Calculations on the trirutile Al2TeO6(101) surface with r²SCAN+rVV10 (remark: about 1.1 eV more on a face of like energy) yield an ionisation potential from a semi-local functional of 7.37 eV and an electron affinity χ from a semilocal functional of 4.28 eV.
Calculations on LaNiO3 (space group R-3) with r2SCAN meta-GGA yield a maximum magnetic moment on an individual atom of 1.42 μ_B, a spontaneous magnetization of 0.00 T and an energy change from FM to the most stable non-FM ordering of -13 meV per magnetic atom.
Calculations on the CdHfO3(0001) surface (space group R-3) with the study of adsorption in HSE06 (starting from r²SCAN's structures) yield an E_ads(F) from HSE06 of 2.36 eV.
With r2SCAN meta-GGA, we obtain for Ba2MgTe3 (space group Pnma) a hydrogenic donor ionization energy E_D of 54.5 meV, a donor Bohr radius of 11.5 Å and an ε_static (point-charge screening) of 11.9.
Calculations on the MgCuGa2(111) surface (space group Pnma) with r2SCAN meta-GGA (remark: perhaps lowered by a distortion) yield an E_surf of 0.83 J/m2.
With r²SCAN+U+rVV10, we obtain for CuCrO4 (space group Cmcm) a bulk modulus K of 76 GPa.
With r2SCAN meta-GGA, we obtain for PdGe2 (space group Pnnm) an enthalpy of formation of -0.18 eV per atom.
With HSE06 hybrid DFT, we obtain for CaO (space group P63/mmc) a theoretical smallest valence-to-conduction band separation at the same k-point of 5.42 eV, a ρ of 3.37 g/cm3 and a formation energy with respect to competing phases of 72 meV/atom. Experiment gives CaO (NaCl structure, Fm-3m) a smallest direct gap of 6.88 eV (2 K, at X). Experiment gives CaO (lime, Fm-3m) a density of 3.345 g/cm³ (299 K, X-ray cell volume).